Computed values

Q: What does RPBE give for Hf at the Σ5 (001) twist grain boundary in fcc Cu (one solute atom per 0.64 nm²) (remark: only its sign in r2SCAN was checked against measurements; may depend strongly on the coverage)?
A: The change in Griffith work of interfacial separation per solute atom (Rice-Wang, negative if embrittling), solute at the energetically preferred site on either fracture surface is 0.49 eV.

Task: estimate the RPBE result for fluorine at the coincidence-lattice interface of aluminum (111) with the titanium-terminated (111) face of TiN (Γ = 1/0.90 atoms/nm², 13:12 interface supercell, twisted by 16.1°, TiN lattice strained -1.7% and -1.7%) (remark: the same calculation in r2SCAN missed its lab check; an idealized interface, with no sites tried inside the TiN; the conductor would break within itself first; the fracture surfaces are metastable).
Answer: Δ(2γ_int) per solute atom in the Rice-Wang model, solute on the TiN fracture surface (negative = embrittling) -2.01 eV

Q: What does r2SCAN meta-GGA give for tin at the Σ5 (210)[001] symmetric tilt grain boundary in bcc tungsten (0.90 nm² per solute atom) (remark: only its sign was checked against measurements)?
A: The Rice-Wang ΔW_sep per solute, no solute migration to a better surface site after cleavage (< 0 embrittling) is -1.72 eV and the change in work of separation per area, solute retained at the site exposed by cleavage is -0.31 J m-2.

Q: What does RPBE give for Mg at the coincidence interface of Mo(110) with N-terminated WC-type TaN(0001) (one solute atom per 1.05 nm², matched at 15:14 surface cells, rotated by 0.4°, TaN strained by 1.4% and -0.7%) (remark: the same calculation in r2SCAN missed its lab check; an idealized interface, with no sites tried inside the TaN; the fracture surfaces are metastable)?
A: The effect of solute on work of separation, per solute atom, Rice-Wang (positive = cohesion-enhancing, negative = embrittling), Mo-side fracture surface carrying the solute is -0.63 eV.

Task: estimate the RPBE result for calcium segregated at the Cu(111)∥Ru(0001) coincidence interface (A = 0.72 nm² per solute, coincidence lattice of 13:12 surface meshes, azimuthal rotation 16.1°, Ru strained by -2.7% and -2.7%) (remark: the same calculation in r2SCAN missed its lab check; an idealized interface, with no sites tried inside the Ru; the conductor would break within itself first).
Answer: effect of solute on work of separation, per solute atom, Rice-Wang (positive = cohesion-enhancing, negative = embrittling), Cu-side fracture surface carrying the solute -1.41 eV

Task: estimate the r2SCAN meta-GGA result for Ar segregant at the Al-terminated Mo(110)/α-Al2O3(0001) coincidence interface (Γ = 1/0.77 atoms/nm², 11:4 interface supercell, twisted by 7.1°, Al2O3 lattice strained 2.4% and -3.9%) (remark: this method missed its lab check; an idealized interface, with no sites tried inside the Al2O3; the cell's two interfaces act on each other across the thin layer; a lower, rearranged form isn't counted).
Answer: effect of solute on work of separation, per solute atom, Rice-Wang (positive = cohesion-enhancing, negative = embrittling), Mo-side fracture surface carrying the solute -4.40 eV and change in work of separation per area for cleavage that leaves the solute on molybdenum -0.91 J m-2

Task: estimate the DFT (PBEsol) result for Fe at the Mo(110)/TiN(111) coincidence interface with Ti-terminated TiN (Γ = 1/0.98 atoms/nm², 14:13 interface supercell, twisted by 0.8°, TiN lattice strained 0.2% and -2.7%) (remark: the same calculation in r2SCAN missed its lab check; an idealized interface, with no sites tried inside the TiN).
Answer: Δ(2γ_int) per solute atom in the Rice-Wang model, solute on the TiN fracture surface (negative = embrittling) 0.67 eV

Task: estimate the r2SCAN meta-GGA result for Ti at the coincidence-lattice interface between Ir(111) and Si-terminated 3C-SiC(111) (Γ = 1/0.77 atoms/nm², 4:3 interface supercell, twisted by 30°, SiC lattice strained 1.9% and 1.9%) (remark: this method missed its lab check; an idealized interface, with no sites tried inside the SiC; the conductor would break within itself first; includes a transfer of charge that parted faces wouldn't have).
Answer: Δ(2γ_int) per solute atom in the Rice-Wang model, solute on the SiC fracture surface (negative = embrittling) 2.84 eV and shift in the work of separation per unit interface area due to segregation, for cleavage leaving the solute on SiC 0.59 J m-2

Q: What does DFT (PBEsol) give for P-segregated W(001)/TiN(001) coincidence interface (Γ = 1/0.80 atoms/nm², 8:9 interface supercell, twisted by 45°, TiN lattice strained -0.2% and -0.2%) (remark: the same calculation in r2SCAN missed its lab check; an idealized interface, with no sites tried inside the TiN)?
A: The effect of solute on work of separation, per solute atom, Rice-Wang (positive = cohesion-enhancing, negative = embrittling), W-side fracture surface carrying the solute is -1.73 eV.

Task: estimate the RPBE result for Cl substituting for Si at the coincidence interface of tetragonal MoSi2(110) with N-terminated WC-type TaN(0001) (one solute atom per 0.71 nm², matched at 4:9 surface cells, rotated by 0.1°, TaN strained by 2.8% and 2.5%) (remark: the same calculation in r2SCAN missed its lab check; an idealized interface, with no sites tried inside the TaN; the fracture surfaces are metastable).
Answer: Δ(2γ_int) per solute atom in the Rice-Wang model, solute on the MoSi2 fracture surface (negative = embrittling) -4.31 eV

Q: What does r2SCAN meta-GGA give for interstitial C at the Al-terminated θ-CuAl2(001)/N-terminated WC-type TaN(0001) coincidence interface (Γ = 1/1.08 atoms/nm², 3:15 interface supercell, twisted by 15°, TaN lattice strained 0.1% and -3.7%) (remark: this method missed its lab check; an idealized interface, with no sites tried inside the TaN; the fracture surfaces are metastable; the conductor would break within itself first)?
A: The Δ(2γ_int) per solute atom in the Rice-Wang model, solute on the CuAl2 fracture surface (negative = embrittling) is -0.56 eV and the shift in the work of separation per unit interface area due to segregation, for cleavage leaving the solute on CuAl2 is -0.08 J m-2.

Q: What does r2SCAN meta-GGA give for Ge at the Σ13 (510)[001] symmetric tilt grain boundary in bcc Mo (0.76 nm² per solute atom) (remark: only its sign was checked against measurements)?
A: The change in Griffith work of interfacial separation per solute atom (Rice-Wang, negative if embrittling), solute at the energetically preferred site on either fracture surface is -1.39 eV and the change in work of separation per area, solute in the most favourable surface site on either side of the fracture is -0.29 J m-2.